cubic AuAl$_{2}$ (Fm$\bar{3}$m), lithium diffusion by exchange with a vacancy, substitutional on the Al site, paired with V_Al; r2SCAN; Bader atomic charge of lithium in the transition-state configuration: 0.86 e; local magnetic moment on Li in the transition state: 0 Bohr magnetons; transition-state relaxation volume: 1.8 Å^3; closest Li-Au contact in the saddle-point configuration: 2.62 angstrom; closest Li-Al contact in the saddle-point configuration: 2.92 angstrom
ZnSe, $\mathrm{H_{i}}$–$\mathrm{Li_{Zn}}$ pair, charge 0, atom: Li with 3 Se at 2.39 to 2.40 Å, part of the defect; r2SCAN; net Bader charge on Li in the ground state: 0.84 e
NbC (Fm-3m), interstitial Li; r2SCAN; q$_{Bader}$(Li): 0.76 e; magnetic moment on the Li atom: 0 Bohr magnetons; relaxation volume ΔV$_{rel}$: 8.2 Å^3; minimum Li-C distance: 1.92 angstrom; minimum Li-Nb distance: 2.19 angstrom
hexagonal Ge (P6$_{3}$/mmc), Li_i at the I3 (T2) stacking fault on (0001), charge state +1; r²SCAN (VASP); q$_{Bader}$(Li) at the lowest-energy site in or beside the fault: 0.9 e; minimum Li–Ge separation for the most stable site at or adjacent to the fault: 2.675 angstrom; Bader charge on Li in the bulk-like region far from the fault: 0.9 e; shortest nearest-neighbour distance d(Li–Ge) at a site remote from the fault: 2.678 angstrom
RuSi (Pm-3m), Li migration by the vacancy mechanism, on Si's site, paired with a vacancy of Si; r2SCAN; Bader atomic charge of lithium in the transition-state configuration: 0.82 e; local magnetic moment on Li in the transition state: 0 Bohr magnetons; transition-state relaxation volume: -3.4 Å^3; closest Li-Ru contact in the saddle-point configuration: 2.26 angstrom
monoclinic HfO$_{2}$ (P2$_{1}$/c), $\mathrm{Li_{i}}$–$\mathrm{La_{Hf}}$ pair, charge 0, atom: Li with 4 O at 1.82 to 1.99 Å and 4 Hf at 2.50 to 2.82 Å, part of the defect; r2SCAN; net Bader charge on Li in the ground state: 0.82 e
hexagonal NbSi$_{2}$ (P6$_{2}$22), $\mathrm{Li_{Nb}}$ center; r2SCAN; q$_{Bader}$(Li): 0.85 e; magnetic moment on the Li atom: 0 Bohr magnetons; relaxation volume ΔV$_{rel}$: -0.9 Å^3; minimum Li-Si distance: 2.57 angstrom; minimum Li-Nb distance: 3.26 angstrom
tetragonal IrO$_{2}$ (P4$_{2}$/mnm), $\mathrm{Li_{i}}$ center; r2SCAN; q$_{Bader}$(Li): 0.86 e; magnetic moment on the Li atom: 0 Bohr magnetons; relaxation volume ΔV$_{rel}$: 5.1 Å^3; minimum Li-O distance: 1.84 angstrom